1. Hf1 O2 (space group Pca2_1), aluminum–vacancy complex (AlHf–VO), charge +2, spin 1/2, on the O site with 4 Hf at a mean 2.18 Å, about C1 symmetry, nucleus: Hf with 7 O at 2.04 to 2.50 Å, 2.5 Å from the atom with the most spin: HSE06 (remark: the electron may be partly the host's own; the isotropic part lacks core polarization) ¹⁷⁷Hf A-tensor eigenvalue of smallest magnitude -7.66 MHz, intermediate-magnitude principal value of the ¹⁷⁷Hf hyperfine tensor -8.51 MHz, ¹⁷⁷Hf A-tensor eigenvalue of largest magnitude -8.79 MHz